First-principles data

| crystal | space group | case | method | remark | result |
|---|---|---|---|---|---|
| elementary step CHCHCHCH* → CHCHCCH* + H* at the Hf/N-terminated (100) surface of HfN | - | - | r2SCAN+rVV10//rev-vdW-DF2 | not checked against measurements | ΔrE for separately adsorbed species 0.42 eV |
| clean Cu(111) surface | - | N atom (bonded to 2 C and As, and to Cu of the surface) of intact adsorbed As(NMe2)3, coverage 1.14 per nm² | PBEsol ΔSCF on r2SCAN+rVV10 geometries | its lab check passed, but had no case like this | N 1s binding energy (referenced to the Fermi level, calibrated to one measured line) 399.06 eV |
| monoclinic zirconia | P2_1/c | complex of Sc substituting for Zr and Y substituting for Zr, charge -1, spin 1/2, about C1 symmetry, nucleus: Zr with 7 O at 2.06 to 2.19 Å, 2.18 Å from the atom with the most spin | HSE06 hybrid DFT | this charge is never the stable one | e²qQ/h (⁹¹Zr) -26.4 MHz; η 0.57; local spin population from Voronoi analysis -0.013 electrons; local s-channel spin population (PAW-sphere projection) -0.003 electrons; p-projected spin magnetization within the atom's PAW sphere -0.001 electrons; d contribution to the site's PAW-sphere spin magnetisation -0.011 electrons |
| an O dangling bond (backed by one Ge) with added H near the interface of GeO2 on Ge(111) | - | 5.3 Å into the amorphous GeO2 from interface 2 | r2SCAN meta-GGA | one site in one model; a lower structure may be missing; not checked against measurements | H binding energy (positive if bound) relative to interstitial H 4.7 Å into amorphous GeO2, Fermi level at the VBM of Ge 2.05 eV; H passivation (binding) energy vs. interstitial H at 4.7 Å depth in amorphous GeO2, EF − EV = Eg/2 in Ge, positive if bound 2.05 eV; binding energy of H relative to an interstitial H 4.7 Å into the amorphous GeO2, EF at the conduction-band minimum of Ge (positive = bound) 2.05 eV |